DFT results

| Compound | Theory | Remark | Result |
|---|---|---|---|
| the Os-rich antiphase boundary on (1 1 1) with displacement vector 1/2[1 -1 1] in CsCl-type OsAl | PBEsol | not checked against measurements | antiphase domain boundary energy at the elemental aluminum chemical potential 1.572 J m⁻² |
| Al-rich (1 0 0) antiphase boundary with displacement vector 1/2[1 -1 1] in CsCl-type ScAl | r2SCAN | not checked against measurements | antiphase domain boundary energy at the elemental aluminum chemical potential 0.576 J m⁻² |
| Lu-rich antiphase boundary on (1 0 1) with displacement vector 1/2[1 -1 0] in L12 Al3Lu | r2SCAN | not checked against measurements | antiphase domain boundary energy at the elemental aluminum chemical potential 0.980 J m⁻² |
| Al-rich (1 0 0) antiphase boundary with displacement vector 1/2[1 -1 1] in CsCl-type RuAl | PBEsol | not checked against measurements | antiphase domain boundary energy at the elemental aluminum chemical potential -1.246 J m⁻² |
| antiphase boundary on (1 1 0) with displacement vector 1/2[1 -1 0] in L12 Al3Li | PBEsol | not checked against measurements | APB formation energy per unit area 0.129 J m⁻² |
| Al-rich antiphase boundary on (1 1 1) with displacement vector 1/2[1 0 0] in fluorite AuAl2 | r2SCAN | not checked against measurements | antiphase domain boundary energy at the elemental aluminum chemical potential 0.820 J m⁻² |
| CsCl-type NiAl 1/2[1 -1 1](1 2 1) antiphase boundary | PBEsol | not checked against measurements | APB formation energy per unit area 0.806 J m⁻² |
| Si-rich antiphase boundary on (1 1 1) with displacement vector 1/2[1 0 0] in fluorite NiSi2 | PBEsol | not checked against measurements | antiphase domain boundary energy at the elemental silicon chemical potential 0.715 J m⁻² |
| antiphase boundary on (1 0 0) with displacement vector 1/3[0 0 1] in C11b MoSi2 | r2SCAN | not checked against measurements | APB formation energy per unit area 2.256 J m⁻² |
| the antiphase boundary on (0 0 1) with displacement vector 1/2[1 0 0] in fluorite CoSi2 | PBEsol | not checked against measurements | APB formation energy per unit area 0.594 J m⁻² |